Calculated properties

We ran rev-vdW-DF2 on the dissociation step *CH3C → *CH3 + *C on the Al-terminated (110) facet of Al3Ti (remark: this method missed its lab check) and found that its forward barrier Ea,fwd, referenced to the adsorbed reactant is 1.78 eV.
When cleavage of the Si–C bond in Si(CH3)2(OH)-CH3, a molecular model of low-k organosilicate glass, by the HF2⁻ ion in water (with 3 extra water molecules treated explicitly, 1 mol L⁻¹ etchant, direct pathway involving no adduct) is calculated with PBE0-D3(BJ)/SMD//B3LYP-D4 (remark: this method missed its lab check; the change with temperature is unreliable; B3LYP-D4 and ωB97M-V disagree, so the saddle may be misplaced), the log10 of the reaction rate per bond in 1/s from the Eyring equation at 80 °C with 1 M etchant is -13.7.